Simulation summary

[HSE] TaNbSnO6 (C2): energy of mixing from Ta2SnO6 and Nb2SnO6 in the C2/c structure = 0.672 meV/atom